First-principles data

r²SCAN predicts that Zr2MnFe3 in R-3m has a largest atomic moment of 2.88 μB, a magnetisation of 0.91 T, a size of the spin polarisation at Fermi level of 15 % and a lead of parallel spins over the best other order of 88 meV per magnetic atom.

r2SCAN+rVV10 gives 2H-TaS2 in P63/mmc (remark: the magnetic order is undecided) a largest atomic moment of 0.30 μB, a magnetisation of 0.13 T, a size of the spin polarisation at Fermi level of 46 % and a lead of parallel spins over the best other order of 2 meV per magnetic atom.